Simulation summary

We ran r2SCAN meta-GGA on In3SbAs2 (space group Cmc21) (remark: doubtful: it includes the strain energy of another functional's geometry) and found that its mixing energy relative to InSb and InAs in the P63mc structure is 9.233 meV per atom.